First-principles data

## bare NiSi(010), in the setting Pnma, whose b is the shortest axis, surface Si atom (bonded to 6 Ni, and to Ti of the adsorbate; 1.4 Å below the adsorbate-free surface's top heavy atom) beside reacted TiCl4 (split into Cl3Ti (on Ni and Si) and Cl (on Si)), coverage 0.89 per nm²
r²SCAN ΔSCF on r²SCAN+rVV10 geometries results
remark: its lab check passed, but had no case like this; the thin slab distorts; the surface is metastable, as it has a lower form; other products may be lower
binding energy of the Si 2p3/2 photoemission line (zero at the Fermi level, calibrated using one measured line): 99.32 eV
Si 2p3/2 BE shift from the substrate signal: -0.25 eV
initial-state component of the Si 2p3/2 binding energy shift with respect to the substrate line: -0.24 eV
final-state contribution to the Si 2p3/2 core-level shift relative to the substrate peak: -0.01 eV